Computed values

cadmoindite (cadmium thioindate)
functional: PBEsol
remark: without LO-TO splitting
maximum zone-center phonon frequency (no LO-TO splitting): 351 cm⁻¹
measured: highest zone-centre phonon 366 cm⁻¹ (spinel, 300 K, A1g, Raman)

TiSi₅C₆ in P3m1, #156
functional: HSE06
calculated energy band gap: 1.61 eV

Ni₅Li₄Ga in P4/m, #83
functional: r²SCAN
mean atomic volume: 10.9 A^3/atom

disodium trisulfide in Cmc2₁, #36
functional: PBE+D3(BJ)
mean atomic volume: 20.4 A^3/atom

ZrMoSe₂Te₂ in Cm, #8, uniaxial strain ε = +1% along [001]
functional: PBE+D3(BJ)
density of states within about 0.2 eV of the Fermi energy: 0.547 states/eV per atom
ΔE vs. the undeformed cell: 0.664 meV/atom
stress along the uniaxial loading direction (positive for tension): 0.907 GPa

WMo in Cmmm, #65, +3% (010) biaxial strain
functional: r²SCAN
density of states within about 0.2 eV of the Fermi energy: 0.495 states/eV per atom
mean magnitude of the group velocity on the Fermi surface: 8.304 10⁵ m/s

SnSi₂ in C2/m, #12
functional: PBEsol
density of states within about 0.4 eV of the Fermi energy: 0.152 states/eV per atom

In₂Ga₂SeTe₃ in Pmm2, #25, shear strain of +4.5% between the [001] and [100] directions
functional: r²SCAN
density of states within about 0.2 eV of the Fermi energy: 0.395 states/eV per atom
ΔE vs. the undeformed cell: 2.688 meV/atom
σ_shear: 0.499 GPa